Simulation summary

1. aluminium arsenide (space group No. 216), As knock-on, one simulation of a primary knock-on atom with 4 bonds to aluminum, 0 K cell of 144 atoms, launched with 14.3 eV roughly 3° off [111] and 68° from head-on toward a bonded neighbor, launch line passing 2.1 Å from the aluminum atom 4.2 Å ahead: r²SCAN molecular dynamics primary knock-on atom (PKA) kinetic energy E_k at a simulation time of 60.31 fs 3.19 eV, primary knock-on atom (PKA) kinetic energy E_k at a simulation time of 91.44 fs 1.88 eV, primary knock-on atom (PKA) kinetic energy E_k at a simulation time of 135.26 fs 1.00 eV, primary knock-on atom (PKA) kinetic energy E_k at a simulation time of 203.44 fs 0.31 eV, primary knock-on atom (PKA) kinetic energy E_k at a simulation time of 300.83 fs 0.51 eV, primary knock-on atom (PKA) kinetic energy E_k at a simulation time of 451.79 fs 0.36 eV
2. GaSb (space group F-43m), recoiling Ga atom, bonded to 4 Sb, 144-atom cell at 0 K, kicked along [0.27 -0.77 1], 48° from pointing at a bonded neighbour, on a line that passes 1.1 Å from the Ga atom 4.2 Å ahead, one trajectory after a recoil of 7.57 eV: r²SCAN molecular dynamics primary knock-on atom (PKA) kinetic energy E_k at a simulation time of 59.82 fs 3.35 eV, primary knock-on atom (PKA) kinetic energy E_k at a simulation time of 88.35 fs 2.04 eV, primary knock-on atom (PKA) kinetic energy E_k at a simulation time of 135.44 fs 0.58 eV, primary knock-on atom (PKA) kinetic energy E_k at a simulation time of 195.44 fs 0.21 eV, primary knock-on atom (PKA) kinetic energy E_k at a simulation time of 292.94 fs 0.29 eV, primary knock-on atom (PKA) kinetic energy E_k at a simulation time of 435.44 fs 0.02 eV
3. hafnium(IV) oxide, O knock-on, m-phase (baddeleyite, a < b < c, β = 99°), PKA coordinated by 4 Hf, 192 atoms, T = 0 K, recoil along [1 0.58 -0.25] at 31° to a bonded-neighbour direction, passing 1.0 Å from the O atom 2.8 Å downrange, one trajectory, E_PKA = 35.7 eV: r²SCAN molecular dynamics primary knock-on atom (PKA) kinetic energy E_k at a simulation time of 313.05 fs 0.20 eV, primary knock-on atom (PKA) kinetic energy E_k at a simulation time of 470.54 fs 0.05 eV
4. Sb2Te3, recoiling Te atom, tetradymite structure, bonded to 3 Sb, 140-atom cell at 0 K, at r2SCAN+rVV10's lattice, kicked along [-0.48 1 -0.52 -0.01], 46° from pointing at a bonded neighbour, on a line that passes 0.2 Å from the Te atom 4.3 Å ahead, one trajectory after a recoil of 14.3 eV: r²SCAN molecular dynamics primary knock-on atom (PKA) kinetic energy E_k at a simulation time of 7.62 fs 14.06 eV, primary knock-on atom (PKA) kinetic energy E_k at a simulation time of 12.51 fs 13.65 eV, primary knock-on atom (PKA) kinetic energy E_k at a simulation time of 17.49 fs 13.02 eV, primary knock-on atom (PKA) kinetic energy E_k at a simulation time of 25.22 fs 11.73 eV, primary knock-on atom (PKA) kinetic energy E_k at a simulation time of 36.23 fs 10.07 eV, primary knock-on atom (PKA) kinetic energy E_k at a simulation time of 54.71 fs 6.22 eV
5. carborundum (space group No. 186), C knock-on, 4H, [0.45 0.55 -1 0.12] PKA from one of the symmetry-inequivalent sites, CN = 4 (Si), 192-atom box, 0 K, E_PKA = 51.4 eV, 26° off a NN direction, impact parameter b = 0.8 Å for C at 3.0 Å downrange, single run: r²SCAN molecular dynamics primary knock-on atom (PKA) kinetic energy E_k at a simulation time of 23.72 fs 4.22 eV, primary knock-on atom (PKA) kinetic energy E_k at a simulation time of 36.68 fs 0.84 eV, primary knock-on atom (PKA) kinetic energy E_k at a simulation time of 54.31 fs 0.90 eV, primary knock-on atom (PKA) kinetic energy E_k at a simulation time of 81.62 fs 0.10 eV, primary knock-on atom (PKA) kinetic energy E_k at a simulation time of 122.4 fs 0.38 eV, primary knock-on atom (PKA) kinetic energy E_k at a simulation time of 181.43 fs 0.81 eV
6. tungsten(IV) sulfide, W knock-on, 2H polytype (6 S neighbours), 150-atom box at 0 K on the r2SCAN+rVV10 lattice, knock-on velocity parallel to [0.69 0.31 -1 -0.51], 31° from head-on at a bonded neighbour, clearing the S atom 2.1 Å ahead by 1.2 Å, single 17.2 eV knock-on run: r²SCAN molecular dynamics primary knock-on atom (PKA) kinetic energy E_k at a simulation time of 96.65 fs 1.20 eV, primary knock-on atom (PKA) kinetic energy E_k at a simulation time of 141.95 fs 0.59 eV, primary knock-on atom (PKA) kinetic energy E_k at a simulation time of 210.62 fs 0.04 eV, primary knock-on atom (PKA) kinetic energy E_k at a simulation time of 312.8 fs 0.09 eV, primary knock-on atom (PKA) kinetic energy E_k at a simulation time of 469.61 fs 0.07 eV, primary knock-on atom (PKA) kinetic energy E_k at a simulation time of 707.58 fs 0.07 eV
7. Si2N2O, recoiling Si atom, sinoite structure, axes c < b < a, bonded to 3 N and 1 O, 200-atom cell at 0 K, kicked about 3° off [100], 59° from pointing at a bonded neighbour, on a line that passes 1.5 Å from the N atom 0.9 Å ahead, one trajectory after a recoil of 51.4 eV: r²SCAN molecular dynamics primary knock-on atom (PKA) kinetic energy E_k at a simulation time of 36.26 fs 2.71 eV, primary knock-on atom (PKA) kinetic energy E_k at a simulation time of 55.27 fs 0.20 eV, primary knock-on atom (PKA) kinetic energy E_k at a simulation time of 83.15 fs 1.05 eV, primary knock-on atom (PKA) kinetic energy E_k at a simulation time of 123.01 fs 0.25 eV, primary knock-on atom (PKA) kinetic energy E_k at a simulation time of 184.8 fs 0.43 eV, primary knock-on atom (PKA) kinetic energy E_k at a simulation time of 276.53 fs 0.01 eV
8. moly disulfide, Mo knock-on, 2H polytype (6 S neighbours), 150-atom box at 0 K on the r2SCAN+rVV10 lattice, knock-on velocity parallel to [1 -0.71 -0.29 -0.73], 24° from head-on at a bonded neighbour, clearing the S atom 2.2 Å ahead by 1.0 Å, single 20.6 eV knock-on run: r²SCAN molecular dynamics primary knock-on atom (PKA) kinetic energy E_k at a simulation time of 6.56 fs 18.20 eV, primary knock-on atom (PKA) kinetic energy E_k at a simulation time of 10.36 fs 14.84 eV, primary knock-on atom (PKA) kinetic energy E_k at a simulation time of 14.65 fs 10.45 eV, primary knock-on atom (PKA) kinetic energy E_k at a simulation time of 21.36 fs 6.16 eV, primary knock-on atom (PKA) kinetic energy E_k at a simulation time of 30.19 fs 4.67 eV, primary knock-on atom (PKA) kinetic energy E_k at a simulation time of 45.55 fs 4.52 eV
9. tungsten(IV) selenide, W knock-on, 2H polytype (6 Se neighbours), 150-atom box at 0 K on the r2SCAN+rVV10 lattice, knock-on velocity parallel to [1 -0.71 -0.29 -0.73], 24° from head-on at a bonded neighbour, clearing the Se atom 2.3 Å ahead by 1.0 Å, single 27.1 eV knock-on run: r²SCAN molecular dynamics primary knock-on atom (PKA) kinetic energy E_k at a simulation time of 95.34 fs 3.84 eV, primary knock-on atom (PKA) kinetic energy E_k at a simulation time of 140.98 fs 1.59 eV, primary knock-on atom (PKA) kinetic energy E_k at a simulation time of 209.9 fs 0.65 eV, primary knock-on atom (PKA) kinetic energy E_k at a simulation time of 317.77 fs 1.01 eV, primary knock-on atom (PKA) kinetic energy E_k at a simulation time of 469.7 fs 0.61 eV, primary knock-on atom (PKA) kinetic energy E_k at a simulation time of 709.7 fs 0.14 eV